Computed values

We ran r2SCAN on Ba2V2Se5 (P-1) (remark: the magnetic order is undecided) and found that its total magnetic moment per atom is 0.3 μ_B/atom.
We ran r2SCAN on trigonal YZn4Ge2 (P-3m1, trigonal) and found that its total magnetic moment per atom is 0.0 μ_B/atom.
We ran r2SCAN+rVV10 on ZrCoNi2P (Pmmn) (remark: the magnetic order is undecided) and found that its total magnetic moment per atom is 0.5 μ_B/atom.
We ran r2SCAN on orthorhombic La2NbAg (Pmma, orthorhombic) and found that its total magnetic moment per atom is 0.0 μ_B/atom.